Relaxed structures from a DFT study of HfI4 adsorbed on bare cubic TaN(100), distorted

They can include metastable forms and reference structures, such as a clean host or a free molecule. Learned potentials proposed many of the starting structures, and made any amorphous part.

A slab (1 Hf, 4 I, 48 N and 48 Ta atoms), relaxed in r2SCAN+rVV10 with the first 32 atoms held:
101
Lattice="12.4087 0 0 0 12.4087 0 0 0 26" pbc="T T F"
N 0 0 5
N 3.102 0 5
N 6.204 0 5
N 9.306 0 5
Ta 1.551 1.551 5
Ta 4.653 1.551 5
Ta 7.755 1.551 5
Ta 10.858 1.551 5
N 0 3.102 5
N 3.102 3.102 5
N 6.204 3.102 5
N 9.306 3.102 5
Ta 1.551 4.653 5
Ta 4.653 4.653 5
Ta 7.755 4.653 5
Ta 10.858 4.653 5
N 0 6.204 5
N 3.102 6.204 5
N 6.204 6.204 5
N 9.306 6.204 5
Ta 1.551 7.755 5
Ta 4.653 7.755 5
Ta 7.755 7.755 5
Ta 10.858 7.755 5
N 0 9.306 5
N 3.102 9.306 5
N 6.204 9.306 5
N 9.306 9.306 5
Ta 1.551 10.858 5
Ta 4.653 10.858 5
Ta 7.755 10.858 5
Ta 10.858 10.858 5
N 4.668 1.354 7.132
N 10.86 1.398 7.143
N 1.597 1.744 7.067
N 7.709 1.717 7.1
Ta 12.29 3.099 7.15
N 1.594 4.459 7.068
N 7.708 4.486 7.1
N 10.864 4.803 7.142
N 4.669 4.851 7.133
Ta 6.386 6.214 7.134
N 4.664 7.579 7.133
N 10.878 7.552 7.116
N 1.479 7.908 7.105
N 7.731 7.942 7.109
Ta 6.017 9.307 7.12
Ta 12.218 9.306 7.136
N 1.478 10.705 7.105
N 7.731 10.671 7.109
N 4.664 11.034 7.133
N 10.879 11.06 7.116
Ta 6.386 12.399 7.134
Ta 2.962 0.011 7.241
Ta 9.175 0.008 7.207
Ta 0.173 0.051 7.167
Ta 5.998 3.102 7.154
Ta 9.383 3.102 7.223
Ta 0.174 6.154 7.166
Ta 2.963 6.192 7.241
Ta 9.175 6.195 7.207
Ta 3.176 9.307 7.212
Ta 9.405 9.306 7.199
Ta 3.294 3.103 7.279
Ta 7.877 1.597 9.217
Ta 7.877 4.606 9.217
Ta 7.856 7.777 9.204
Ta 10.751 7.831 9.217
Ta 1.66 7.877 9.23
Ta 4.516 7.878 9.248
Ta 1.66 10.736 9.23
Ta 4.516 10.735 9.248
Ta 7.855 10.835 9.205
Ta 10.751 10.782 9.217
Ta 1.487 1.37 9.255
Ta 10.698 1.654 9.256
N 12.357 3.102 9.348
Ta 10.699 4.548 9.256
Ta 1.49 4.836 9.255
N 6.248 6.235 9.274
N 12.339 6.292 9.315
N 12.338 12.32 9.315
N 6.247 12.377 9.274
Ta 4.667 1.609 9.376
N 2.914 3.102 9.434
N 6.296 3.102 9.356
Ta 4.668 4.595 9.376
N 6.192 9.306 9.397
N 12.379 9.306 9.435
N 3.148 6.253 9.475
N 3.146 12.361 9.474
N 9.335 6.214 9.59
N 9.334 12.398 9.591
N 9.264 9.306 9.772
N 9.273 3.102 9.942
N 3.092 9.307 9.998
Hf 3.168 3.102 11.497
I 1.172 1.128 12.153
I 5.136 1.162 12.182
I 5.137 5.041 12.182
I 1.173 5.077 12.154

A slab (1 Hf, 4 I, 48 N and 48 Ta atoms), relaxed in r2SCAN+rVV10 with the first 32 atoms held:
101
Lattice="12.4087 0 0 0 12.4087 0 0 0 26" pbc="T T F"
N 0 0 5
N 3.102 0 5
N 6.204 0 5
N 9.306 0 5
Ta 1.551 1.551 5
Ta 4.653 1.551 5
Ta 7.755 1.551 5
Ta 10.858 1.551 5
N 0 3.102 5
N 3.102 3.102 5
N 6.204 3.102 5
N 9.306 3.102 5
Ta 1.551 4.653 5
Ta 4.653 4.653 5
Ta 7.755 4.653 5
Ta 10.858 4.653 5
N 0 6.204 5
N 3.102 6.204 5
N 6.204 6.204 5
N 9.306 6.204 5
Ta 1.551 7.755 5
Ta 4.653 7.755 5
Ta 7.755 7.755 5
Ta 10.858 7.755 5
N 0 9.306 5
N 3.102 9.306 5
N 6.204 9.306 5
N 9.306 9.306 5
Ta 1.551 10.858 5
Ta 4.653 10.858 5
Ta 7.755 10.858 5
Ta 10.858 10.858 5
Ta 9.169 0.006 7.108
N 4.611 1.371 7.103
N 10.854 1.382 7.146
N 1.599 1.735 7.099
N 7.767 1.728 7.141
Ta 3.328 3.11 7.147
Ta 9.453 3.109 7.104
N 1.599 4.463 7.097
N 7.76 4.503 7.131
N 4.62 4.849 7.098
N 10.858 4.824 7.142
Ta 9.162 6.213 7.147
N 4.621 7.563 7.1
N 10.87 7.58 7.143
N 1.597 7.942 7.097
N 7.747 7.912 7.132
Ta 3.327 9.301 7.147
Ta 9.45 9.283 7.105
N 1.6 10.671 7.098
N 7.775 10.686 7.137
N 4.608 11.042 7.102
N 10.845 11.019 7.143
Ta 2.894 0 7.161
Ta 6.295 0.002 7.229
Ta 6.057 3.125 7.217
Ta 12.327 3.101 7.225
Ta 0.156 6.202 7.202
Ta 2.9 6.204 7.171
Ta 6.054 9.29 7.214
Ta 12.327 9.305 7.226
Ta 0.151 12.406 7.197
Ta 6.286 6.206 7.281
Ta 4.785 1.442 9.226
Ta 7.63 1.422 9.245
Ta 1.43 1.617 9.218
Ta 10.987 1.665 9.239
Ta 10.997 4.547 9.239
Ta 1.428 4.588 9.221
Ta 1.428 7.819 9.222
Ta 10.995 7.861 9.24
Ta 10.987 10.743 9.237
Ta 1.43 10.792 9.216
Ta 4.785 10.969 9.225
Ta 7.63 10.987 9.242
N 3.117 3.077 9.285
N 9.327 3.086 9.295
Ta 4.742 4.686 9.305
Ta 7.701 4.726 9.308
N 3.047 6.204 9.341
N 9.36 6.204 9.338
Ta 4.745 7.721 9.306
Ta 7.701 7.683 9.309
N 3.117 9.332 9.284
N 9.327 9.324 9.295
N 3.062 0 9.375
N 9.304 0 9.352
N 6.245 3.063 9.49
N 6.243 9.347 9.485
N 12.368 0 9.553
N 12.382 6.204 9.564
N 0.036 3.096 9.904
N 0.036 9.312 9.902
N 6.199 0 9.964
N 6.214 6.203 10.048
Hf 6.207 6.206 12
I 4.21 4.216 12.23
I 4.208 8.194 12.229
I 8.213 4.24 12.258
I 8.206 8.18 12.256

A slab (1 Hf, 4 I, 48 N and 48 Ta atoms), relaxed in r2SCAN+rVV10 with the first 32 atoms held:
101
Lattice="12.4087 0 0 0 12.4087 0 0 0 26" pbc="T T F"
N 0 0 5
N 3.102 0 5
N 6.204 0 5
N 9.306 0 5
Ta 1.551 1.551 5
Ta 4.653 1.551 5
Ta 7.755 1.551 5
Ta 10.858 1.551 5
N 0 3.102 5
N 3.102 3.102 5
N 6.204 3.102 5
N 9.306 3.102 5
Ta 1.551 4.653 5
Ta 4.653 4.653 5
Ta 7.755 4.653 5
Ta 10.858 4.653 5
N 0 6.204 5
N 3.102 6.204 5
N 6.204 6.204 5
N 9.306 6.204 5
Ta 1.551 7.755 5
Ta 4.653 7.755 5
Ta 7.755 7.755 5
Ta 10.858 7.755 5
N 0 9.306 5
N 3.102 9.306 5
N 6.204 9.306 5
N 9.306 9.306 5
Ta 1.551 10.858 5
Ta 4.653 10.858 5
Ta 7.755 10.858 5
Ta 10.858 10.858 5
N 4.6 1.344 7.114
N 10.81 1.458 7.133
N 7.803 1.704 7.122
N 1.562 1.76 7.092
Ta 9.386 3.242 7.131
N 1.56 4.466 7.099
N 7.64 4.517 7.128
N 4.611 4.802 7.074
N 10.966 4.827 7.126
Ta 9.216 6.079 7.148
Ta 2.9 6.194 7.147
N 4.614 7.564 7.104
N 10.827 7.605 7.139
N 7.798 7.833 7.128
N 1.614 7.964 7.1
Ta 3.341 9.297 7.143
Ta 9.447 9.355 7.103
N 1.594 10.698 7.108
N 4.615 11.031 7.11
Ta 9.18 12.366 7.111
Ta 0.147 0.034 7.218
Ta 2.888 0.026 7.156
Ta 3.311 3.093 7.151
Ta 6.03 3.089 7.182
Ta 0.185 6.227 7.214
Ta 6.059 9.265 7.214
Ta 12.334 9.319 7.231
N 7.74 10.669 7.152
N 10.888 11.046 7.155
Ta 6.286 12.388 7.23
Ta 12.332 3.128 7.311
Ta 6.227 6.174 7.334
Ta 4.78 1.431 9.228
Ta 7.623 1.427 9.225
Ta 1.459 1.556 9.213
Ta 10.946 1.644 9.227
Ta 10.954 4.555 9.238
Ta 1.429 7.839 9.223
Ta 10.989 7.87 9.238
Ta 10.979 10.739 9.247
Ta 1.421 10.782 9.229
Ta 4.783 10.951 9.233
N 3.161 3.081 9.282
N 9.286 3.076 9.318
Ta 1.494 4.657 9.334
N 3.065 6.248 9.288
N 9.342 6.236 9.346
Ta 7.65 7.635 9.268
N 3.11 9.332 9.277
N 9.319 9.305 9.335
Ta 7.637 10.981 9.252
Ta 4.773 4.704 9.419
Ta 7.667 4.749 9.38
Ta 4.754 7.674 9.352
N 3.064 12.385 9.389
N 9.31 12.406 9.359
N 6.217 3.051 9.46
N 12.357 6.223 9.527
N 6.277 9.327 9.496
N 12.357 0.005 9.567
N 0.04 3.08 9.723
N 0.023 9.313 9.925
N 6.203 12.399 9.954
N 6.345 6.368 10.267
Hf 5.453 5.62 12.022
I 2.167 4.808 12.104
I 8.108 4.448 12.228
I 4.349 8.239 12.226
I 5.126 4.789 14.666

The free adsorbate (1 Hf and 4 I atoms), relaxed in r2SCAN+rVV10:
5
pbc="F F F"
Hf 0 0 0.001
I 1.931 -1.932 0.014
I -1.93 1.932 -0.014
I 1.932 1.931 0.014
I -1.932 -1.931 -0.014

A slab (1 Hf, 4 I, 48 N and 48 Ta atoms), relaxed in rev-vdW-DF2 with the first 32 atoms held:
101
Lattice="12.4534 0 0 0 12.4534 0 0 0 26.0936" pbc="T T F"
N 0 0 5.018
N 3.113 0 5.018
N 6.226 0 5.018
N 9.339 0 5.018
Ta 1.557 1.557 5.018
Ta 4.67 1.557 5.018
Ta 7.783 1.557 5.018
Ta 10.897 1.557 5.018
N 0 3.113 5.018
N 3.113 3.113 5.018
N 6.226 3.113 5.018
N 9.339 3.113 5.018
Ta 1.557 4.67 5.018
Ta 4.67 4.67 5.018
Ta 7.783 4.67 5.018
Ta 10.897 4.67 5.018
N 0 6.226 5.018
N 3.113 6.226 5.018
N 6.226 6.226 5.018
N 9.339 6.226 5.018
Ta 1.557 7.783 5.018
Ta 4.67 7.783 5.018
Ta 7.783 7.783 5.018
Ta 10.897 7.783 5.018
N 0 9.339 5.018
N 3.113 9.339 5.018
N 6.226 9.339 5.018
N 9.339 9.339 5.018
Ta 1.557 10.897 5.018
Ta 4.67 10.897 5.018
Ta 7.783 10.897 5.018
Ta 10.897 10.897 5.018
N 4.652 1.398 7.128
N 1.613 1.745 7.11
N 7.767 1.732 7.146
N 1.612 4.481 7.11
N 7.766 4.495 7.146
N 4.652 4.828 7.128
N 1.521 7.942 7.143
N 7.76 7.941 7.145
N 1.521 10.737 7.143
N 7.759 10.739 7.145
Ta 0.175 0.036 7.179
Ta 6.385 0.023 7.162
Ta 9.227 0.014 7.228
N 10.917 1.406 7.16
Ta 6.05 3.113 7.235
Ta 9.445 3.113 7.25
Ta 12.363 3.113 7.198
N 10.917 4.82 7.16
Ta 0.175 6.19 7.179
Ta 6.385 6.204 7.162
Ta 9.227 6.213 7.228
N 4.687 7.604 7.162
N 10.923 7.598 7.153
Ta 3.211 9.34 7.242
Ta 6.061 9.34 7.167
Ta 9.444 9.34 7.232
Ta 12.297 9.34 7.183
N 4.688 11.076 7.162
N 10.923 11.082 7.153
Ta 2.983 0.018 7.258
Ta 2.982 6.208 7.258
Ta 3.274 3.113 7.434
Ta 1.492 1.403 9.329
Ta 7.894 1.596 9.262
Ta 10.787 1.639 9.287
Ta 7.894 4.63 9.262
Ta 10.787 4.588 9.287
Ta 1.491 4.824 9.329
N 6.279 6.275 9.345
N 12.387 6.308 9.347
Ta 7.868 7.81 9.252
Ta 1.638 7.867 9.265
Ta 4.554 7.891 9.282
Ta 10.797 7.853 9.266
Ta 1.638 10.812 9.265
Ta 4.554 10.789 9.282
Ta 10.797 10.827 9.266
Ta 7.868 10.87 9.252
N 6.279 12.404 9.345
N 12.387 12.372 9.347
Ta 4.751 1.534 9.378
N 12.432 3.113 9.421
Ta 4.751 4.692 9.377
N 6.314 3.113 9.472
N 3.15 6.274 9.511
N 6.215 9.34 9.464
N 12.424 9.34 9.489
N 3.15 12.405 9.511
N 3.053 3.113 9.573
N 9.361 6.23 9.611
N 9.361 12.45 9.611
N 9.299 9.34 9.761
N 9.327 3.113 9.88
N 3.089 9.34 9.916
Hf 3.087 3.113 11.596
I 1.119 1.128 12.213
I 5.077 1.168 12.231
I 1.118 5.098 12.212
I 5.076 5.058 12.231

A slab (1 Hf, 4 I, 48 N and 48 Ta atoms), relaxed in vdW-DF2 with the first 32 atoms held:
101
Lattice="12.7711 0 0 0 12.7711 0 0 0 26.7592" pbc="T T F"
N 0 0 5.146
N 3.193 0 5.146
N 6.385 0 5.146
N 9.578 0 5.146
Ta 1.596 1.596 5.146
Ta 4.789 1.596 5.146
Ta 7.981 1.596 5.146
Ta 11.175 1.596 5.146
N 0 3.193 5.146
N 3.193 3.193 5.146
N 6.385 3.193 5.146
N 9.578 3.193 5.146
Ta 1.596 4.789 5.146
Ta 4.789 4.789 5.146
Ta 7.981 4.789 5.146
Ta 11.175 4.789 5.146
N 0 6.385 5.146
N 3.193 6.385 5.146
N 6.385 6.385 5.146
N 9.578 6.385 5.146
Ta 1.596 7.981 5.146
Ta 4.789 7.981 5.146
Ta 7.981 7.981 5.146
Ta 11.175 7.981 5.146
N 0 9.578 5.146
N 3.193 9.578 5.146
N 6.385 9.578 5.146
N 9.578 9.578 5.146
Ta 1.596 11.175 5.146
Ta 4.789 11.175 5.146
Ta 7.981 11.175 5.146
Ta 11.175 11.175 5.146
N 4.757 1.559 7.269
N 1.846 1.768 7.255
N 1.622 4.553 7.275
N 11.287 4.821 7.342
N 4.717 4.857 7.255
N 11.216 7.759 7.333
N 1.557 8.137 7.335
N 7.897 8.087 7.309
Ta 6.145 9.604 7.324
N 7.896 11.015 7.311
N 1.484 11.095 7.33
N 11.208 11.391 7.341
Ta 3.09 0.012 7.439
Ta 9.416 0.023 7.392
Ta 0.129 0.144 7.373
Ta 6.576 0.062 7.365
N 11.097 1.494 7.351
N 7.918 1.803 7.36
Ta 0.053 3.016 7.416
N 7.908 4.638 7.399
Ta 0.216 6.33 7.356
Ta 6.501 6.318 7.354
Ta 9.472 6.34 7.371
N 4.774 7.795 7.367
Ta 9.638 9.57 7.438
Ta 12.571 9.57 7.354
N 4.838 11.405 7.375
Ta 9.609 3.217 7.491
Ta 3.044 6.309 7.477
Ta 3.264 9.621 7.453
Ta 6.191 3.235 7.653
Ta 3.308 3.249 7.907
Ta 11.04 4.636 9.543
N 12.729 6.463 9.532
Ta 8.119 8.085 9.508
Ta 11.029 8.108 9.531
Ta 1.703 8.172 9.515
Ta 1.718 11.039 9.525
Ta 8.107 11.053 9.518
Ta 11.016 11.057 9.532
N 6.426 12.724 9.547
N 12.706 12.698 9.542
Ta 1.442 1.467 9.621
Ta 8.146 1.698 9.57
Ta 11.01 1.722 9.553
Ta 8.194 4.637 9.6
Ta 1.554 5.041 9.625
N 6.445 6.447 9.554
Ta 4.593 8.165 9.566
Ta 4.616 11.044 9.57
Ta 4.948 1.55 9.706
N 12.749 3.217 9.674
Ta 5.026 4.861 9.72
N 6.346 9.577 9.653
N 12.729 9.595 9.703
N 3.204 12.751 9.72
N 9.609 6.375 9.755
N 3.236 6.474 9.772
N 9.592 12.757 9.794
N 6.536 3.192 9.908
N 3.159 3.223 10.06
N 9.554 9.571 10.243
N 9.616 3.183 10.389
N 3.174 9.61 10.371
Hf 3.186 3.184 12.072
I 1.117 1.171 12.611
I 1.191 5.271 12.629
I 5.197 1.148 12.673
I 5.25 5.176 12.7

A slab (48 N and 48 Ta atoms), relaxed in vdW-DF2 with the first 32 atoms held:
96
Lattice="12.7711 0 0 0 12.7711 0 0 0 26.7592" pbc="T T F"
N 0 0 5.146
N 3.193 0 5.146
N 6.385 0 5.146
N 9.578 0 5.146
Ta 1.596 1.596 5.146
Ta 4.789 1.596 5.146
Ta 7.981 1.596 5.146
Ta 11.175 1.596 5.146
N 0 3.193 5.146
N 3.193 3.193 5.146
N 6.385 3.193 5.146
N 9.578 3.193 5.146
Ta 1.596 4.789 5.146
Ta 4.789 4.789 5.146
Ta 7.981 4.789 5.146
Ta 11.175 4.789 5.146
N 0 6.385 5.146
N 3.193 6.385 5.146
N 6.385 6.385 5.146
N 9.578 6.385 5.146
Ta 1.596 7.981 5.146
Ta 4.789 7.981 5.146
Ta 7.981 7.981 5.146
Ta 11.175 7.981 5.146
N 0 9.578 5.146
N 3.193 9.578 5.146
N 6.385 9.578 5.146
N 9.578 9.578 5.146
Ta 1.596 11.175 5.146
Ta 4.789 11.175 5.146
Ta 7.981 11.175 5.146
Ta 11.175 11.175 5.146
N 4.723 1.472 7.313
N 1.854 1.807 7.334
N 8.012 1.771 7.275
Ta 12.705 2.991 7.332
Ta 3.433 3.33 7.315
N 1.524 4.534 7.34
N 8.063 4.641 7.32
N 11.277 4.857 7.324
N 1.494 8.175 7.308
N 7.865 8.184 7.312
Ta 6.108 9.636 7.338
Ta 12.504 9.571 7.332
N 1.407 11.014 7.342
N 7.861 10.995 7.311
Ta 0.071 0.058 7.37
Ta 6.566 0.062 7.395
N 11.039 1.375 7.417
Ta 0.262 6.354 7.365
Ta 3.155 6.419 7.398
Ta 6.638 6.365 7.36
Ta 9.489 6.392 7.394
N 11.281 7.716 7.407
N 4.877 7.812 7.406
Ta 3.202 9.616 7.424
Ta 9.595 9.561 7.412
N 4.825 11.436 7.37
N 11.181 11.379 7.368
Ta 3.015 12.695 7.357
Ta 9.379 12.742 7.415
Ta 6.343 3.248 7.483
Ta 9.674 3.16 7.5
N 4.915 5.058 7.487
Ta 1.31 1.35 9.46
Ta 4.964 1.845 9.512
Ta 11.077 4.539 9.534
Ta 1.959 5.015 9.481
Ta 8.127 7.998 9.516
Ta 1.712 8.08 9.489
Ta 10.993 8.094 9.54
Ta 1.682 10.983 9.528
Ta 8.082 11.038 9.53
Ta 10.991 11.012 9.544
Ta 4.579 11.145 9.53
N 3.091 0.046 9.65
N 6.318 0.007 9.618
Ta 10.883 1.627 9.601
Ta 7.937 1.696 9.589
N 12.688 3.016 9.632
N 3.38 3.366 9.649
Ta 8.124 4.634 9.605
Ta 5.168 4.759 9.616
N 0.173 6.285 9.562
Ta 4.599 8.228 9.583
N 6.335 9.6 9.637
N 6.557 6.392 9.684
N 12.708 9.532 9.664
N 12.666 12.657 9.682
N 9.689 6.306 9.757
N 9.508 12.726 9.822
N 3.338 6.478 9.869
N 6.46 3.185 10.309
N 9.51 9.543 10.257
N 3.152 9.631 10.338
N 9.601 3.158 10.351
